## SiOCH model surface of methylated a-SiO2 (2.8 Si-CH3/nm², 1.4 OH/nm²), reaction O-H* + SiMe3(NMe2) → O-SiMe3* + HNMe2 (SiMe3(NMe2) = (dimethylamino)trimethylsilane), 1.45 nm² periodic slab model
r2SCAN+rVV10 results
remark: one patch of a glass that a learned potential made; the slab may have a lower form
product-state length of the newly formed Si–O bond: 1.65 Å